LAK on r2SCAN geometries gives a Ga atom (bonded to 4 O; 3.71 Å from the defect) at interstitial H (charge -1; as a hydroxyl; nearest metals Zn at 2.5 Å, Zn at 2.5 Å, Zn at 2.8 Å, Zn at 2.9 Å and Ga at 3.0 Å) in amorphous Ga-Zn-O with Ga:Zn = 1:5 (remark: such values missed their lab check; a learned potential made the glass; metals trap two of the electrons, and in HSE06 such forms are almost never as stable as charge +1; includes a lasting rearrangement of the glass) a quadrupole coupling C_Q of ⁷¹Ga of -14.3 MHz.
B2GP-PLYP-D3(BJ)//ωB97X-D3(BJ) predicts that the gas-phase DEA channel SbH2(NiPr2) + e⁻ → SbH2 + NiPr2⁻ (remark: not checked against measurements) has a thermochemical threshold energy at 0 K of 1.27 eV.
r2SCAN + T-matrix predicts that Br on N's site in wurtzite AlN in P63mc (charge +2) (remark: not checked against measurements; the defect's scattering is probably a little low; a charged defect's resonance can depend on the cell's size) has a lowest resonant phonon-scattering frequency (sharp or broad, from the scattering phase shifts) of 4.4 THz.
r2SCAN predicts that the Σ19 (331)[1-10] symmetric tilt grain boundary in fcc Ir (uniaxial tension normal to the boundary at 0 K, in-plane lattice fixed, 28-site bicrystal, narrowest width 2.7 Å, boundary spacing 13 Å) (remark: not checked against measurements) has a change in the ideal tensile strength from the perfect crystal's (that being pulled the same way in its smallest cell) of -28.9 %.
r2SCAN on HSE06 geometries predicts that Mg on Ga's site next to Mn on Ga's site in wurtzite GaN in P63mc (charge -1, spin 2, about Cs symmetry, nucleus: Ga with 4 N at 1.93 to 1.95 Å, 3.18 Å from the atom with the most spin, mean of 2 alike) (remark: the isotropic part lacks core polarization; in a test radical the isotropic part was over 25% off the all-electron value) has an isotropic ⁶⁹Ga hyperfine coupling a of 17.1 MHz and an axial ⁶⁹Ga hyperfine coupling b (A∥ = a + 2b) of 0.87 MHz.
rev-vdW-DF2 gives the reaction Mo((CH3)3CN)2Cl2* → Mo(CH3C(CH2)(CH3)N)((CH3)3CN)Cl2* + H* on Mo(110) precovered with 9.1 CO per nm² (surface cell area 1.75 nm²) (remark: this method missed its lab check on clean surfaces' barriers; the surface itself rearranges; the layer rearranges into a higher form than its reference, and a lower one may exist) an energy of the transition state less that on the clean surface, both relative to the gas of 3.20 eV.
r2SCAN+rVV10 gives wurtzite-type AlN with calcium substituted on 4.17% and germanium on 4.17% of the cation sites (unstressed, one Al44Ca2Ge2N48 SQS, +P to −P along the lowest unconstrained path located, 48 f.u. switched) (remark: not checked against measurements) a switching barrier of 87.9 meV per formula unit.
ωB97X-D3(BJ) predicts that the gas-phase abstraction reaction of Cl atoms with SiH(CH3)3 to give SiH(CH2)(CH3)2 and HCl has an activation entropy at 298 K and 1 bar (from separated reactants, doublet path) of -108.2 J/(mol K) and a zero-point contribution to the activation enthalpy (from separated reactants, doublet path) of -18.2 kJ/mol.
rev-vdW-DF2 gives H2O adsorbate on Rh(111) predosed with 1.3 hfac per square nanometre (1.57 nm² cell, hfac: hexafluoroacetylacetonate) a net Bader charge on the adsorbate of 0.13 e, a work function change on adsorption of -0.18 eV and a highest harmonic wavenumber of the adsorbate of 3510 cm-1.
HSE06 gives C_{Zr} in zircon-type ZrSiO4 (Δμi = 0 for all elements, relative to the elemental phases) (remark: a hybrid suits this metal reservoir poorly; not checked against measurements) a most stable charge with Fermi level in mid gap of 0.00 e, a formation energy with Fermi level at valence band top (charge +4) of 10.32 eV, a formation energy with Fermi level at valence band top (charge +3) of 10.69 eV, a formation energy with Fermi level at valence band top (charge +2) of 11.40 eV, a formation energy with Fermi level at valence band top (charge -1) of 17.60 eV and a formation energy with Fermi level at valence band top (charge -2) of 22.32 eV.
r2SCAN+rVV10 gives MeOH adsorbed on bare Nb(110) (coverage 0.81 per nm², reacted: split into CH3O (on Nb) and H (on Nb), 1 O-H bond opened) (remark: this method missed its lab check; other products may be lower) a reactive adsorption energy from the gas (negative if exothermic) of -2.94 eV.
harmonic transition-state theory on r2SCAN+rVV10//rev-vdW-DF2 gives the reaction Ru(Cp)* → Ru* + (Cp)* on Ru(10-15) (remark: the same calculation in rev-vdW-DF2 missed its lab check on barriers; an adsorbate's ring lies on the surface, and has nearly left its metal) a log10 of the forward rate constant in s⁻¹ (200 °C) of 1.7, a log10 of the forward rate constant in s⁻¹ (300 °C) of 3.7 and a log10 of the forward rate constant in s⁻¹ (400 °C) of 5.1.
PBEsol ΔSCF on r2SCAN+rVV10 geometries predicts that an F atom (bonded to C, and to Al of the surface) of intact adsorbed hexafluorobutadiene on a-Al2O3 with F coverage of 7.2 nm⁻² (coverage = 0.90/nm2) (remark: its lab check passed, but had no case like this; one small patch, and a learned potential made the glass; the surface is metastable, as it has a lower form) has a core-level F 1s binding energy (from the vacuum level of the adsorbate-free surface, calibrated to one measured line) of 694.62 eV.
r2SCAN predicts that diffusion of the pair of substitutional S and a vacancy on Co sites along the coincidence interface of Si-terminated CoSi2(111) with Ta-terminated WC-type TaN(0001) (matched at 7:12 surface cells, rotated by 10.9°, TaN strained by -2.2% and -2.2%) (remark: this method missed its lab check; an idealized interface; the defect's lowest form includes an antisite, and might come apart; a path might leave an antisite behind; a lower path may exist) has a migration barrier (along [-101]) of 3.67 eV, a migration barrier (along [1-21]) of 3.67 eV, a migration barrier in the easiest direction minus the bulk's of 1.26 eV and a migration barrier in the easiest direction minus the bulk's, plus the segregation energy of -0.06 eV.
optB88-vdW//rev-vdW-DF2 predicts that Al(C2H5)2(dmap) adsorbed on Al-terminated Ni2Al3(10-11) (dmap: 1-dimethylamino-2-propoxide) (remark: the same calculation in rev-vdW-DF2 missed its lab check) has an adsorption energy (negative if bound) of -2.06 eV and a formation energy (against Al(s), CH4(g), H2O(g), NH3(g) and H2(g)) of 3.40 eV.
HSE06 gives C on Ga's site with added H near the interface of Al2O3 on GaN(0001) (1.3 Å into the GaN from interface 1, the Ga face, (0001), of GaN against Al2O3) (remark: one site in one model; this method missed its lab check) an isotropic C-13 hyperfine coupling of the atom with the most spin (charge state -1) of 108.7 MHz.